Simulation summary

Compound	Space group	System	expt.	Method	Remark	Result
N	P63/mmc	+4.5% [11-20] uniaxial strain, lateral dimensions fixed	unstrained N2 (solid): refractive index = 1.22 (at 488 nm, 60 K)	HSE06+BSE	-	binding energy of the lowest direct exciton 6.348 eV; energy of the lowest bright exciton 7.469 eV; refractive index at 589 nm with excitons 1.380
Hg4SSeTe2	R3m	-	-	HSE06	without LO-TO splitting	highest zone-center phonon 245 cm⁻¹
InN2Sc	R-3m	-	-	PET-OMAD-S (machine-learned potential)	-	bulk modulus 178 GPa
PtCo3Ge2	P4mm	-	-	PBEsol+DMFT	-	computed band gap 0.00 eV
Sb4S2Te3Se	Pm	-	-	PET-MAD-S 1.6+D3(BJ) (machine-learned potential)	-	formation energy -0.24 eV per atom
SSe2	C2	-	-	HSE06+D3	-	volume 29.3 Å³ per atom
TaV	Cmmm	-	-	r2SCAN+D3(BJ)-ATM	-	volume 15.7 Å³ per atom
Cu3TaTi4	P4/mmm	-	-	r²SCAN	without LO-TO splitting	highest zone-center phonon 235 cm⁻¹
Ba6Ca3MgSr2	Imm2	-0.75% uniaxial deformation along [100]	-	HSE06	-	energy relative to the unstrained cell -0.972 meV/atom; uniaxial stress, positive in tension 0.080 GPa
KLiTa2O6	Pmm2	-	-	PET-MAD-S 1.6 (machine-learned potential)	-	volume 12.6 Å³ per atom
CdClO2Sb	P21/m	-	-	PBE0	-	computed band gap 4.20 eV
Sr4SnTe5	R-3m	-	-	SOGGA	-	hole mass (harmonic mean over directions) 0.668 m_e